## InGa4As5 (Imm2, no. 44), biaxially strained by +2% in the (001) plane
PBE results
distance from indium to the furthest atom in its first coordination sphere: 2.681 Å
strain along the (001) plane normal: -1.812 %